Calculated properties

SrAgTeBr in R-3m by r²SCAN+rVV10 → calculated minimum vertical band gap in the presence of SOC 1.88 eV
WRh4Pt4 in P1 by r²SCAN → W-5d N(E_F) per eV per W atom 0.43, Rh-4d N(E_F) per eV per Rh atom 1.29, Pt-5d N(E_F) per eV per Pt atom 0.76
Ag3PuI2Cl6 in C2/m by r²SCAN+U → 4d-projected electron count per Ag site in the occupied bands 9.8, band center ε_4d − E_F of occupied Ag states -2.78 eV, 6d-projected electron count per Pu site in the occupied bands 2.2, 5f-projected electron count per Pu site in the occupied bands 4.9, band center ε_5f − E_F of occupied Pu states -2.61 eV, 5p-projected electron count per I site in the occupied bands 5.3
Cs2MnTiS4 in Fddd by r²SCAN+rVV10 → E_above_hull 10 meV atom⁻¹, atomization energy per atom 4.29 eV/atom, D_calc 3.35 g/cm^3